Computed values

| compound | space group | case | measured | method | result |
|---|---|---|---|---|---|
| orthorhombic lanthanum aluminum silicide La2AlSi2 | Immm | - | - | DFT (PBEsol) | enthalpy of formation -0.7 eV atom⁻¹ |
| monoclinic Sc6Si2GeSe3 | C2/m | - | - | DFT (r2SCAN) | volume per atom 21 A^3/atom |
| AlN | P63/mmc | - | AlN (P63mc): formation enthalpy -76.47 kcal/mol (single crystal, 298.15 K, direct nitridation calorimetry) | DFT (r2SCAN) | enthalpy of formation -1.3 eV atom⁻¹ |
| cubic Cs3TeO4F | P-43m | (111)-plane biaxial strain: -1.5% | - | HSE06+BSE | lowest direct exciton binding energy 2.588 eV; energy of the first bright exciton 3.599 eV |
| cubic sodium gold chloride Na2AuCl | Fm-3m | - | - | DFT (r2SCAN) | effective mass of electrons 0.31 mₑ |
| NaTlSe2 | R3m | on the lattice of NaInSe2 | - | DFT (r2SCAN) | theoretical bandgap energy 0.5 eV |
| monoclinic ordered Pb2Si0.5Ge2.5 | Cm | - | - | hybrid DFT (HSE06) | enthalpy of formation 0.2 eV atom⁻¹ |
| PbGeTeO6 | P312 | - | - | MGGAC | theoretical minimum vertical band gap 3.162 eV |